First-principles data

formula & space group & system & theory & remark & isotropic ²⁷Al hyperfine coupling a [MHz] & axial ²⁷Al hyperfine coupling b (A∥ = a + 2b) [MHz] \\
\hline
alpha-aluminum(III) oxide & - & point defect Ta_i, charge +2, spin 1/2, about Ci symmetry, nucleus: Al with 6 O at 1.77 to 2.22 Å, 2.33 Å from the atom with the most spin, mean of 2 alike & DD-PBE0 on HSE06 geometries & this charge is never the stable one; the isotropic part lacks core polarization & -25.5 & -0.69 \\
wurtzite AlN & P63mc & C on N's site next to Ti on Al's site, charge -1, spin 1/2, about Cs symmetry, nucleus: Al with 3 N at 1.91 to 1.92 Å and 1 C at 1.92 Å, 3.0 Å from the atom with the most spin & HSE & the isotropic part lacks core polarization & -4.56 & 0.63 \\